trigonal BiSiTe₃ in No. 162, valence-band holes by r2SCAN + spin-orbit coupling (remark: The undoped crystal's own electrons and holes change the coefficient by 10 μV/K or more up to 10¹⁹ per cm³ at 600 K and up to 10¹⁹ at 900 K, and the second set's often at heavier doping and lower temperature too. Those values, of which some even have their sign reversed, hang on the gap, and on giving electrons and holes the same relaxation time. r2SCAN usually makes a gap too narrow. HSE06 gives these bands a gap of 0.34 eV) → peak τ-scaled power factor σS²/τ at room temperature under the constraint abs(S) ≥ 100 μV K⁻¹ 5.6 ×10¹⁰ W/(m K² s), peak τ-scaled power factor σS²/τ at 600 K under the constraint abs(S) ≥ 100 μV K⁻¹ 25 ×10¹⁰ W/(m K² s)
triclinic PdP₃O₉ in No. 2, absolute temperature 300 K by DFT-r2SCAN → 3rd-order/2nd-order force ratio in percent for thermal displacements with classical statistics 13, four-phonon scattering as a percentage of all scattering of heat-carrying phonons 22, percentage contribution of tunneling to thermal conductivity 8
rhombohedral SnIn₂MgO₆ in No. 146, absolute temperature 300 K by DFT-r2SCAN → median phonon mean free path for heat conduction 120 nm, median group velocity vg of the heat carriers 3.3 km s⁻¹, median lifetime of heat-carrying phonons 28 ps
benitoite-type TiBaSi₃O₉ by DFT-r2SCAN → frequency of the strongest IR mode 923 1/cm, intensity of the strongest infrared line 3913 km/mol, sum of IR intensities 14716 km/mol, highest polar LO phonon frequency 1105 1/cm
tetragonal Mo₂InCaO₈ in No. 82 by r2SCAN+U (remark: has imaginary modes) → largest imaginary phonon frequency -13 1/cm, maximum phonon frequency 880 1/cm, highest LO phonon frequency at Γ 880 1/cm
PtGaTaO6 in P42nm, at 300 K by DFT-r2SCAN → ω at 50% κph accumulation 67 1/cm, ω at 90% κph accumulation 173 1/cm
tetragonal inverse spinel magnesium orthostannate by DFT-r2SCAN → largest component of the Pockels tensor 0.04 pm/V, maximum electro-optic figure of merit n³r 0.21 pm/V, largest n³r divided by the dielectric constant along the field 0.03 pm/V
trigonal ZrSrTeO₆ in No. 163 by DFT-r2SCAN → V/N 15 Å^3/atom
orthorhombic SrYO₄B in No. 62, conduction electrons by HSE06 + spin-orbit coupling → highest power factor normalised by the relaxation time at room temperature 3.1 ×10¹⁰ W/(m K² s), highest power factor normalised by the relaxation time at 600 K 8.9 ×10¹⁰ W/(m K² s), highest power factor normalised by the relaxation time at 900 K 17 ×10¹⁰ W/(m K² s)
hexagonal Al₃BC₃ in No. 185 by DFT-r2SCAN → phonon free energy Fph(50 K) 102 meV atom⁻¹, phonon free energy Fph(100 K) 101 meV atom⁻¹, phonon free energy Fph(200 K) 97 meV atom⁻¹, phonon free energy Fph(298 K) 89 meV atom⁻¹, phonon free energy Fph(600 K) 32 meV atom⁻¹, phonon free energy Fph(1000 K) -93 meV atom⁻¹
half-Heusler TiPdSn in F-43m by DFT-r2SCAN → maximum phonon frequency 250 1/cm, highest LO phonon frequency at Γ 243 1/cm, phonon band center 170 1/cm, Debye temperature from the first moment of the phonon density of states 326 K, widest gap in the phonon density of states 24 1/cm, zero-point vibrational energy (ZPVE) 31.6 meV atom⁻¹
Sr2VO4Cl in Pbcm by DFT-r2SCAN → frequency of the strongest IR mode 815 1/cm, intensity of the strongest infrared line 989 km/mol, sum of IR intensities 4171 km/mol, highest polar LO phonon frequency 916 1/cm
double perovskite WMnCa₂O₆ by r2SCAN+U → rms vibrational amplitude of W in the a direction at 298 K 0.060 Å, root-mean-square displacement of tungsten atoms along b at 298 K 0.058 Å, rms thermal displacement of W atoms parallel to c at 298 K 0.059 Å, rms vibrational amplitude of O in the a direction at 298 K 0.085 Å, root-mean-square displacement of oxygen atoms along b at 298 K 0.084 Å, rms thermal displacement of O atoms parallel to c at 298 K 0.087 Å
tetragonal TiHfBa₂O₆ in No. 99 by DFT-r2SCAN → maximum longitudinal piezoelectric stress coefficient 1.98 C/m2, maximum longitudinal piezoelectric strain coefficient 9.9 pC/N, maximum shear piezoelectric response d_shear 8.4 pC/N, absolute value of the hydrostatic piezoelectric charge coefficient 6.5 pC/N, longitudinal g_max 42.1 mV m/N, maximum thickness-mode electromechanical coupling coefficient k_t² 7.3 %
tetragonal ordered InAs₀.₅P₀.₅ in No. 122, conduction electrons by HSE06 + spin-orbit coupling → highest power factor normalised by the relaxation time at room temperature 0.92 ×10¹⁰ W/(m K² s), highest power factor normalised by the relaxation time at 600 K 2.5 ×10¹⁰ W/(m K² s), highest power factor normalised by the relaxation time at 900 K 4.6 ×10¹⁰ W/(m K² s)
monoclinic Ga₂Ba₂SiO₇ in No. 4 by DFT-r2SCAN → frequency of the strongest IR mode 982 1/cm, intensity of the strongest infrared line 724 km/mol, sum of IR intensities 7076 km/mol, highest polar LO phonon frequency 1021 1/cm
monoclinic SnTiO₄ in No. 8 by DFT-r2SCAN (remark: signs depend on the cell's orientation) → linear electro-optic coefficient r23 2.69 pm/V, linear electro-optic coefficient r31 0.73 pm/V, linear electro-optic coefficient r21 -0.39 pm/V, linear electro-optic coefficient r53 0.12 pm/V
orthorhombic vanadium metal in No. 51 by DFT-r2SCAN → percentage change in lattice constant a for a volume change of 1% 0.36, Δb/b (%) per 1% ΔV/V 0.32, Δc/c0 in percent at a ΔV/V0 of 1% 0.32
AgMg2InS4 in I-42m, at 300 K by DFT-r2SCAN → median phonon mean free path for heat conduction 30 nm, median group velocity vg of the heat carriers 2.3 km s⁻¹, median lifetime of heat-carrying phonons 16 ps
CaCu5-type Pt₅Nd by DFT-r2SCAN → Drude plasma energy 5.2 eV, rms electron speed at EF 0.55 ×10⁶ m/s, spin-summed density of states at the Fermi energy 0.64 per eV per atom, electron–phonon coupling constant λ 0.51, transport electron-phonon coupling constant 0.53, phonon energy ħω where cumulative λtr(ω) reaches λtr/2 8.7 meV
monoclinic Be₂MgSe₃ in No. 9 by DFT-r2SCAN → rms vibrational amplitude of Mg in the a direction at 298 K 0.106 Å, root-mean-square displacement of magnesium atoms along b at 298 K 0.104 Å, rms thermal displacement of Mg atoms parallel to c at 298 K 0.109 Å, rms vibrational amplitude of Be in the a direction at 298 K 0.101 Å, root-mean-square displacement of beryllium atoms along b at 298 K 0.100 Å, rms thermal displacement of Be atoms parallel to c at 298 K 0.102 Å
CaVSi2O6 in C2/c, at 300 K by r2SCAN+U → phonon thermal conductivity along the a axis 7.2 W/(m·K), lattice thermal conductivity κl in the b direction 6.2 W/(m·K), κph ∥ c 11 W/(m·K)
cubic ordered In₀.₇₅Ga₀.₂₅P in No. 215 by HSE06 + spin-orbit coupling → intrinsic σ/τ at 900 K 0.00037 ×10¹⁸ per Ω m s
ZnSbF5 in P21/c by DFT-r2SCAN → αe 4.18, e⁻ polaron binding energy 222 meV, effective mass of the electron polaron 2.3 m_e, hole polaron coupling constant (Froehlich alpha) 8.38, mean LO phonon frequency ωLO 50 meV
orthorhombic cesium thioantimonate(V) in No. 62 by r2SCAN+rVV10 → Cs phonon band center 56 1/cm, Sb phonon band center 162 1/cm, S phonon band center 196 1/cm
monoclinic Al₂BaAs₂ in No. 14 by HSE06 + spin-orbit coupling → Seebeck coefficient α (undoped, direction of maximum σ, T = 900 K) -232 uV/K, Seebeck coeff. (intrinsic, 2nd most conductive direction, 900 K) -155 uV/K, intrinsic S at T = 900 K along the principal axis with the smallest σ -74 uV/K
LiP5 in Pna21 by DFT-r2SCAN → mean LO phonon frequency ωLO 21 meV
orthorhombic neptunium(III) iodide in No. 63 by r2SCAN+rVV10 → energy above the convex hull 0.0 meV atom⁻¹, cohesive energy per atom 3.74 eV per atom, mass density 6.79 g/cm3, spin-orbit-corrected formation energy per atom -1.350 eV per atom; vs experiment: density = 6.82 g/cm³ (orthorhombic), formation enthalpy = -120 kcal/mol (298 K)
orthorhombic ZnFrI₃ in No. 36 by r2SCAN+rVV10 → phonon free energy Fph(50 K) 11 meV atom⁻¹, phonon free energy Fph(100 K) -2 meV atom⁻¹, phonon free energy Fph(200 K) -42 meV atom⁻¹, phonon free energy Fph(298 K) -94 meV atom⁻¹, phonon free energy Fph(600 K) -299 meV atom⁻¹, phonon free energy Fph(1000 K) -631 meV atom⁻¹
cubic indium digermanate by DFT-r2SCAN → wavenumber of the most intense Raman band 303 1/cm, percentage contribution of the strongest mode to the total integrated Raman intensity 65, Raman efficiency (strongest line) 58 ×10⁻⁹ per cm per sr, Raman scattering efficiency integrated over the whole spectrum 90 ×10⁻⁹ per cm per sr, ⟨ε∞⟩ 4.29
trigonal SnMnTeO₆ in No. 150 by r2SCAN+U → Mn phonon band center 184 1/cm, Sn phonon band center 207 1/cm, Te phonon band center 261 1/cm, O phonon band center 467 1/cm
monoclinic Ga₂Cu₂Se₃S in No. 5, valence-band holes by r2SCAN + spin-orbit coupling (remark: The undoped crystal's own electrons and holes change the coefficient by 10 μV/K or more up to 10¹⁸ per cm³ at 900 K, and the second set's often at heavier doping and lower temperature too. Those values hang on the gap, and on giving electrons and holes the same relaxation time. r2SCAN usually makes a gap too narrow. HSE06 gives these bands a gap of 1.51 eV) → Seebeck coefficient α for a doping density of 1e+18/cm³ at room temperature 468 uV/K, Seebeck coefficient α for a doping density of 1e+19/cm³ at room temperature 280 uV/K, Seebeck coefficient α for a doping density of 1e+20/cm³ at room temperature 143 uV/K, Seebeck coefficient α for a doping density of 1e+21/cm³ at room temperature 69 uV/K